1. monoclinic tin platinum selenide SnPt₃Se₈ (space group C2/m, #12): rev-vdW-DF2 (remark: doubtful: it relaxed to a cell whose proportions differ from the given one's by over 8%) heat of formation -0.4 eV atom⁻¹
2. monoclinic Sc₄PAsSb₂ (space group P2/m, #10): PBEsol heat of formation -1.2 eV atom⁻¹
3. trigonal potassium magnesium bismuth iodide KMgBiI₆ (space group P312, #149): LDA (remark: doubtful: it includes the strain energy of another functional's geometry) heat of formation -1.2 eV atom⁻¹
4. rhombohedral tantalum molybdenum telluride Ta₄MoTe₁₀ (space group R3m, #160): N12 (remark: doubtful: it includes the strain energy of another functional's geometry) heat of formation -0.4 eV atom⁻¹